With PBEsol+D3, we obtain for ordered In0.5Ga0.5S (C2/m) (remark: doubtful: it includes the strain energy of another functional's geometry) an energy of mixing from GaS and InS in the R-3m structure of 11.57 meV/atom.